When Ca1 Mg1 Si1 (11-20) (space group P-6m2) (film 6.9 angstroms in thickness) is calculated with vdW-DF-C09 (remark: doubtful: it includes the strain energy of another functional's geometry), the E_surf is 1.15 J/m^2.